First-principles data

Task: estimate the r2SCAN+U result for U2O(PO4)2 [Cmce].
Answer: vibrational free energy (50 K) 81 meV/atom, vibrational free energy (100 K) 79 meV/atom, vibrational free energy (200 K) 68 meV/atom, vibrational free energy (298 K) 50 meV/atom, vibrational free energy (600 K) -37 meV/atom and vibrational free energy (1000 K) -206 meV/atom

Task: estimate the r2SCAN+U result for FeGeMoO6 [P42nm] (at 300 K).
Answer: median free path (heat carriers) 56 nm, median speed (heat carriers) 4.1 km/s and median lifetime (heat carriers) 11 ps

Task: estimate the r2SCAN+U result for PbFeO4B [Pnma] (at 300 K).
Answer: frequency below which heat is carried in 100 nm grains (50%) 48 cm-1 and frequency below which heat is carried in 100 nm grains (90%) 243 cm-1

Task: estimate the HSE06 with spin–orbit coupling result for mobile holes (h⁺) in PdPS [Pbcn].
Answer: Seebeck coefficient at 300 K (doping 1e+18 per cm³) 733 μV/K, Seebeck coefficient at 300 K (doping 1e+19 per cm³) 534 μV/K, Seebeck coefficient at 300 K (doping 1e+20 per cm³) 336 μV/K and Seebeck coefficient at 300 K (doping 1e+21 per cm³) 137 μV/K

Task: estimate the r2SCAN with spin–orbit coupling result for Bi2O2S [Pnnm] (remark: The undoped crystal's own electrons and holes change the coefficient by 10 μV/K or more up to 10¹⁸ per cm³ at 900 K, and the second set's often at heavier doping and lower temperature too. Those values hang on the gap, and on giving electrons and holes the same relaxation time. r2SCAN usually makes a gap too narrow. HSE06 gives these bands a gap of 1.25 eV).
Answer: undoped conductivity over relaxation time (a, 600 K) 0.0013 ×10¹⁸ per Ω m s, undoped conductivity over relaxation time (a, 900 K) 0.051 ×10¹⁸ per Ω m s, undoped conductivity over relaxation time (b, 600 K) 0.00048 ×10¹⁸ per Ω m s, undoped conductivity over relaxation time (b, 900 K) 0.018 ×10¹⁸ per Ω m s, undoped conductivity over relaxation time (c, 600 K) 0.0014 ×10¹⁸ per Ω m s and undoped conductivity over relaxation time (c, 900 K) 0.050 ×10¹⁸ per Ω m s

Task: estimate the r2SCAN meta-GGA result for GaO [P41212] (remark: signs depend on the cell's orientation).
Answer: electrons' part of the Pockels coefficient (r41) 0.00 pm/V

Q: What does PBEsol with spin–orbit coupling give for Ir2ZnB2 [I4/mmm]?
A: The electron phonon coupling lambda is 0.09, the three lowest branches share of lambda is 46 %, the superconducting temperature is 0.00 K, the superconducting temperature anisotropic is 0.00 K, the Sommerfeld coefficient with phonon enhancement is 1.4 mJ/(K² mol of formula units) and the states of both spins at Fermi level is 0.11 per eV per atom.

Task: estimate the r2SCAN meta-GGA result for GeSiON2 [P21].
Answer: powder d 1.57 pm/V, largest d with pump and harmonic polarised alike 2.66 pm/V and Miller ratio 0.103 pm/V

Task: estimate the HSE06 hybrid DFT result for K4(CO3)2·3H2O [C2/c].
Answer: electronic permittivity 2.24, refractive index 1.50, birefringence 0.034, reflectance below the gap 0.040 and electronic polarisability 16.8 Å³ per formula unit
When K4(CO3)2·3H2O (C2/c) is measured, the refractive index is 1.51 (at 589 nm, greatest principal value).

Task: estimate the r2SCAN+rVV10 result for PtMn2S6 [C2/m].
Answer: highest phonon frequency 380 cm-1, mean phonon frequency 248 cm-1, Debye temperature of the mean phonon frequency 475 K, widest phonon gap 32 cm-1, zero point energy 46.1 meV/atom and isochoric specific heat at 298 K 0.396 J/(g K)

Q: What does r2SCAN meta-GGA give for calcite-type AlBO3?
A: The strongest infrared line is 1259 cm-1, the strongest infrared line's intensity is 2150 km/mol, the total infrared intensity is 4520 km/mol and the highest polar longitudinal frequency is 1452 cm-1.

Q: What does r2SCAN+rVV10 give for PrCsS2 [R-3m]?
A: The formation energy is -2.12 eV/atom.

Q: What does r2SCAN with spin–orbit coupling give for mobile holes (h⁺) in Be2KB3O7 [C2/c]?
A: The Seebeck coefficient at 600 K (doping 1e+18 per cm³) is 797 μV/K, the Seebeck coefficient at 600 K (doping 1e+19 per cm³) is 599 μV/K, the Seebeck coefficient at 600 K (doping 1e+20 per cm³) is 401 μV/K and the Seebeck coefficient at 600 K (doping 1e+21 per cm³) is 206 μV/K.

Q: What does r2SCAN meta-GGA give for Mg6Ge2Si [Immm]?
A: The vibrational free energy (50 K) is 38 meV/atom, the vibrational free energy (100 K) is 36 meV/atom, the vibrational free energy (200 K) is 23 meV/atom, the vibrational free energy (298 K) is -1 meV/atom, the vibrational free energy (600 K) is -116 meV/atom and the vibrational free energy (1000 K) is -328 meV/atom.

Task: estimate the r2SCAN meta-GGA result for EuSbO4 [P21/c] (at 300 K).
Answer: lattice thermal conductivity within one 100 nm grain (a) 2.3 W/(m K), lattice thermal conductivity within one 100 nm grain (b) 4.2 W/(m K) and lattice thermal conductivity within one 100 nm grain (c) 4.2 W/(m K)

Q: What does r2SCAN+rVV10 give for SnCa2I6 [P-31m] (at 300 K)?
A: The median speed (heat carriers along the best direction) is 1.0 km/s and the median lifetime (heat carriers along the best direction) is 10 ps.

Task: estimate the r2SCAN with spin–orbit coupling result for Cu3NaTe2 [R-3m] (remark: The undoped crystal's own electrons and holes change the coefficient by 10 μV/K or more up to 10¹⁸ per cm³ at 600 K and up to 10¹⁹ at 900 K, and the second set's often at heavier doping and lower temperature too. Those values, of which some even have their sign reversed, hang on the gap, and on giving electrons and holes the same relaxation time. r2SCAN usually makes a gap too narrow. HSE06 gives these bands a gap of 0.79 eV).
Answer: undoped Seebeck coefficient with scattering by density of states (300 K) -666 μV/K, undoped Seebeck coefficient with scattering by density of states (600 K) -349 μV/K and undoped Seebeck coefficient with scattering by density of states (900 K) -239 μV/K

Task: estimate the r2SCAN meta-GGA result for HfInSbO6 [P-31c] (at 300 K).
Answer: cubic forces at classical thermal displacements percent of harmonic 14, four phonon percent of heat carrying phonons scattering 3 and tunnelling percent of conductivity 4

Q: What does r2SCAN meta-GGA give for ZrU2S5 [Pnma] (at 300 K)?
A: The lattice thermal conductivity is 2.3 W/(m K), the isotopically pure lattice thermal conductivity is 2.3 W/(m K), the lattice thermal conductivity in 100 nm grains is 1.5 W/(m K), the lattice thermal diffusivity is 1.3 mm²/s, the isochoric heat capacity is 1.80 MJ/(m³ K) and the heat capacity weighted anharmonic linewidth percent of frequency is 1.9.

Q: What does HSE06 hybrid DFT give for the 3d5/2 core orbital of strontium in Ru2SrO6 [P-31m]?
A: The binding energy from the valence band top is 129.76 eV.

Task: estimate the HSE06 with spin–orbit coupling result for electrons in wolframite-type GaTaO4 [P2/c].
Answer: highest power factor over relaxation time (300 K) 14 ×10¹⁰ W/(m K² s), highest power factor over relaxation time (600 K) 37 ×10¹⁰ W/(m K² s) and highest power factor over relaxation time (900 K) 57 ×10¹⁰ W/(m K² s)

Task: estimate the HSE06 with spin–orbit coupling result for mobile holes (h⁺) in InCl [Cmcm].
Answer: Seebeck coefficient at 600 K (doping 1e+18 per cm³) 540 μV/K, Seebeck coefficient at 600 K (doping 1e+19 per cm³) 343 μV/K, Seebeck coefficient at 600 K (doping 1e+20 per cm³) 156 μV/K and Seebeck coefficient at 600 K (doping 1e+21 per cm³) 26 μV/K

Q: What does r2SCAN+rVV10 and r2SCAN give for Ca4P2Te [I-42d]?
A: The elastic constant (C11) is 98.9 GPa, the elastic constant (C12) is 26.9 GPa, the elastic constant (C13) is 19.0 GPa, the elastic constant (C33) is 106 GPa, the elastic constant (C44) is 25.1 GPa and the elastic constant (C66) is 22.7 GPa.

Q: What does r2SCAN with spin–orbit coupling give for mobile holes (h⁺) in wurtzite CuH (remark: The undoped crystal's own electrons and holes change the coefficient by 10 μV/K or more up to 10¹⁸ per cm³ at 600 K and up to 10¹⁹ at 900 K, and the second set's often at heavier doping and lower temperature too. Those values hang on the gap, and on giving electrons and holes the same relaxation time. r2SCAN usually makes a gap too narrow. HSE06 gives these bands a gap of 1.46 eV)?
A: The Seebeck coefficient at 900 K (doping 1e+18 per cm³) is 90 μV/K, the Seebeck coefficient at 900 K (doping 1e+19 per cm³) is 470 μV/K, the Seebeck coefficient at 900 K (doping 1e+20 per cm³) is 334 μV/K and the Seebeck coefficient at 900 K (doping 1e+21 per cm³) is 162 μV/K.